According to hybrid DFT (HSE06), Mg₆CoMnO₈ (P4/mmm) has an optical dielectric constant of 3.46, a real part of the refractive index of 1.86, an optical birefringence of 0.013, a normal-incidence reflectivity from ε_∞ of 0.091 and an α_e of 16.5 Å³ per formula unit. At the DFT (r2SCAN) level, cubic perovskite RbMgF₃ shows an implicit (volume expansion) part of the temperature derivative of the energy gap at room temperature of -0.50 meV/K, a thermal-expansion term of the zero-point band-gap renormalisation of -101 meV and a band gap shift at room temperature due to zero-point and thermal lattice expansion of -198 meV. According to DFT (r2SCAN), chalcopyrite AgAlS₂ has a Fröhlich α for holes of 1.3 and a Fröhlich α for electrons of 0.54. According to r2SCAN+U, double perovskite Mn₂CrSbO₆ (T = 300 K) has a frequency at 50% cumulative lattice thermal conductivity of 64 cm⁻¹ and a frequency at 90% cumulative lattice thermal conductivity of 262 cm⁻¹. At the r2SCAN+rVV10 level, SrAg₂SnSeS₃ (P1) (remark: without LO-TO splitting) shows a highest optical phonon frequency at Γ of 352 cm⁻¹. According to r2SCAN+SOC, n-type carriers in BaGa(BO₃)F₂ (P6₃/m) has a Seebeck coefficient S at room temperature and doping concentration 1e+18 cm⁻³ of -403 μV/K, a Seebeck coefficient S at room temperature and doping concentration 1e+19 cm⁻³ of -212 μV/K and a Seebeck coefficient S at room temperature and doping concentration 1e+20 cm⁻³ of -66 μV/K. According to HSE06+SOC, hole transport in BiGeF₇ (P2₁) has a Seebeck coefficient S at T = 900 K and doping concentration 1e+18 cm⁻³ of 685 μV/K, a Seebeck coefficient S at T = 900 K and doping concentration 1e+19 cm⁻³ of 487 μV/K, a Seebeck coefficient S at T = 900 K and doping concentration 1e+20 cm⁻³ of 292 μV/K and a Seebeck coefficient S at T = 900 K and doping concentration 1e+21 cm⁻³ of 121 μV/K. According to r2SCAN+rVV10, ordered NiPSe₁.₅S₁.₅ (P1) (T = 600 K) has a lattice thermal conductivity κ_L of an individual 100 nm crystallite along the a axis of 3.2 W/m·K, a lattice thermal conductivity κ_L of an individual 100 nm crystallite along the b axis of 3.1 W/m·K and a κ_L along c in a single 100 nm grain of 0.73 W/m·K. At the DFT (r2SCAN) level, Ba2Hf7O16 (R-3) (at 600 K) shows a cubic-to-harmonic force ratio in percent at classical thermal displacements of 19, a four-phonon share of heat-carrying phonon scattering in per cent of 15 and a coherences' conductivity κ_C as a percentage of total lattice thermal conductivity of 33. At the DFT (r2SCAN) level, SiSe (Cmc2₁) shows a n (E ∥ a) of 2.884, a refractive index for light polarized along the b axis of 2.423 and a refractive index for light polarized along the c axis of 2.957. According to DFT (r2SCAN), Sr₂Ag₂SeSF₂ (P4mm) has a maximum longitudinal piezoelectric stress coefficient of 0.09 C m⁻², a maximum longitudinal piezoelectric coefficient d_33* of 1.2 pC/N, a maximum shear piezoelectric coefficient d of 2.8 pC/N, a hydrostatic d coefficient magnitude of 0.5 pC/N, a highest longitudinal piezoelectric coefficient g of 7.8 mV m/N and a maximum piezoelectric coupling k² for the thickness mode of 0.1 %. At the DFT (r2SCAN) level, Ir₂O₂F₃ (C2/c) shows an iridium phonon band centre of 197 cm⁻¹, an oxygen phonon band centre of 543 cm⁻¹ and a fluorine phonon band centre of 353 cm⁻¹. At the r2SCAN+U level, ZnMnTi(PO₄)₃ (Cc) (T = 300 K) shows a frequency at 50% cumulative lattice thermal conductivity of 109 cm⁻¹ and a frequency at 90% cumulative lattice thermal conductivity of 426 cm⁻¹. At the r2SCAN+SOC level, n-type carriers in InTeBr (P2₁/c) shows a maximum S²σ/τ at room temperature of 7.5 ×10¹⁰ W/(m K² s), a maximum S²σ/τ at 600 K of 16 ×10¹⁰ W/(m K² s) and a maximum S²σ/τ at 900 K of 24 ×10¹⁰ W/(m K² s). According to r2SCAN+U, kagome-staircase Ni₃V₂O₈ has an rms displacement of Ni along the a axis at 298 K of 0.065 Å, a square root of the b-axis mean-square displacement of Ni at 298 K of 0.070 Å, a u_rms of Ni along c at 298 K of 0.067 Å, an rms displacement of V along the a axis at 298 K of 0.063 Å, a square root of the b-axis mean-square displacement of V at 298 K of 0.058 Å and a u_rms of V along c at 298 K of 0.059 Å. According to r2SCAN+U and HSE06, A-site-ordered perovskite LaMn₃Cr₄O₁₂ has a frequency of the strongest IR mode of 539 cm⁻¹, an IR intensity of the most intense mode of 12187 km/mol, a total intensity of the IR-active modes of 17293 km/mol and a highest polar longitudinal optical phonon frequency of 722 cm⁻¹.